crystal & system & theory & remark & result \\
\hline
F-covered α-cristobalite SiO$_{2}$(101), 4.9 F per nm² & ligand transfer F* + TiBr4 → Br* + TiFBr3, which hands Br to a top Si atom (originally bonded to 3 O and 1 F), 1.63 nm² cell & HSE06-D3(BJ)//r2SCAN+rVV10 & not checked against measurements & adsorption energy before reaction (negative if bound) -0.50 eV; reaction energy from the separated reactants to the separated products 0.37 eV; E(adsorbed products) − E(separated reactants) -0.22 eV; desorption energy of the volatile product 0.59 eV \\
β-Si$_{3}$N$_{4}$(0001) with 6.0 × 10^14 cm⁻² NH$_{2}$ and 6.0 × 10^14 cm⁻² NH & etch step (*N)2(*NH)SiF + HF(g) → (*N)(*NH)SiF2 + *NH (HF breaking the Si-N back bond (to *N)), 1.50 nm² cell & ωB97M-V//r2SCAN+rVV10 with a CCSD(T) cluster correction & not checked against measurements & adsorption energy before reaction (negative if bound) -0.64 eV; energy of the product relative to the separated reactants 0.14 eV \\